[HSE06 ΔSCF on r²SCAN+rVV10 geometries] amorphous SiO2 surface at a coverage of 4.1 F atoms per nm², F atom (bonded to Hf; one of 4 alike) of intact adsorbed HfF4, adsorbed at a surface density of 0.69 × 10¹⁴ per cm² (remark: its lab check passed, but had no case like this; one small patch, and a learned potential made the glass; the surface is metastable, as it has a lower form): core-level F 1s binding energy (from the vacuum level of the adsorbate-free surface, calibrated to one measured line) = 690.94 eV
[PBEsol ΔSCF on r²SCAN+rVV10 geometries] fluorinated wurtzite ZnO(10-10), with 11.9 F per nm², F atom (bonded to 2 Zn of the surface) of reacted ClF3 (split into ClF2 (on O and Zn) and F (on Zn)), coverage 0.75 per nm² (remark: its lab check passed, but had no case like this; the surface is metastable, as it has a lower form; other products may be lower): core-level F 1s binding energy (from the vacuum level of the adsorbate-free surface, calibrated to one measured line) = 691.17 eV
[HSE06 ΔSCF on r²SCAN+rVV10 geometries] F-terminated m-HfO2(-111) (18.3 F nm⁻²), surface F atom (bonded to 2 Hf; 3.1 Å below the adsorbate-free surface's top heavy atom) beside intact adsorbed MgCp2, adsorbed at a surface density of 0.76 × 10¹⁴ per cm² (remark: its lab check passed, but had no case like this; the surface is metastable, as it has a lower form; partly dissociated, with a bond stretched by over 18%; a bond of the surface opens): core-level F 1s binding energy (from the vacuum level of the adsorbate-free surface, calibrated to one measured line) = 693.45 eV
[r²SCAN ΔSCF on r²SCAN+rVV10 geometries] amorphous Al2O3 surface at a coverage of 7.2 F atoms per nm², surface F atom (bonded to Al, and to Mg of the adsorbate; 0.2 Å above the adsorbate-free surface's top heavy atom; one of 2 alike) beside intact adsorbed MgCp2, adsorbed at a surface density of 0.90 × 10¹⁴ per cm² (remark: its lab check passed, but had no case like this; one small patch, and a learned potential made the glass; the surface is metastable, as it has a lower form; partly dissociated, with a bond stretched by over 18%; a bond of the surface opens): core-level F 1s binding energy (from the vacuum level of the adsorbate-free surface, calibrated to one measured line) = 693.01 eV
[r²SCAN ΔSCF on HSE06 geometries] amorphous HfO2 film on amorphous InGaZnO4, added F atom (bonded to 2 Hf at 2.04 to 2.11 Å with an angle of 131°; 2.4 Å into the amorphous HfO2 from the interface) at an O vacancy with added 2 F (charge 0; 0.8 Å into the amorphous HfO2 from the interface) in a stack (remark: atoms' shifts narrowly missed their lab check; one small model of the interface; includes a wider rearrangement of the stack; atoms move off their sites): core-level F 1s binding energy (on a scale that puts the mean O 1s line of the amorphous HfO2 at 531 eV, calibrated to one measured line of each element) = 685.87 eV
[PBEsol ΔSCF on r²SCAN+rVV10 geometries] β-Si3N4(0001) carrying 6.0 F nm⁻² and 6.0 NH nm⁻², surface F atom (bonded to Si, and to Al of the adsorbate; 0.1 Å above the adsorbate-free surface's top heavy atom) beside reacted AlEt3 (split into C4H10AlF (with F from the slab, on F) and C2H5 (on Si)), adsorbed at a surface density of 0.67 × 10¹⁴ per cm² (remark: its lab check passed, but had no case like this; other products may be lower): core-level F 1s binding energy (from the vacuum level of the adsorbate-free surface, calibrated to one measured line) = 692.68 eV
[PBEsol ΔSCF on r²SCAN+rVV10 geometries] bare θ-TaN(0001), ending in Ta, F atom (in F4Mo; bonded to Mo; one of 2 alike) of reacted MoF6 (split into F4Mo (on Ta) and 2 × F (on Ta)), adsorbed at a surface density of 1.12 × 10¹⁴ per cm² (remark: its lab check passed, but had no case like this; the surface is metastable, as it has a lower form; other products may be lower): core-level F 1s binding energy (from the Fermi level, calibrated to one measured line) = 684.07 eV
[PBEsol ΔSCF on HSE06 geometries] polar-face SiO2/4H-SiC interface model 4, added F atom (bonded to 1 Si at 1.78 Å; 0.6 Å into the amorphous SiO2 from the interface at the Si face (0001) of 4H-SiC) at a regular C-C bond with added 2 F (charge -2; 0.2 Å into the amorphous SiO2 from the interface at the Si face (0001) of 4H-SiC) in a stack (remark: atoms' shifts narrowly missed their lab check; one small model of the interface; the passivant doesn't stay bonded at the defect): core-level F 1s binding energy (from the valence band maximum of 4H-SiC, calibrated to one measured line) = 682.66 eV
[r²SCAN ΔSCF on HSE06 geometries] amorphous HfO2 film on amorphous In2O3, added F atom (bonded to 2 In at 2.34 to 2.37 Å with an angle of 115°; 6.6 Å into the amorphous In2O3 from the interface) at an O vacancy with added 2 F (charge 0; 5.5 Å into the amorphous In2O3 from the interface) in a stack (remark: atoms' shifts narrowly missed their lab check; one small model of the interface; includes a wider rearrangement of the stack): core-level F 1s binding energy (from the valence band maximum of amorphous In2O3, calibrated to one measured line) = 682.86 eV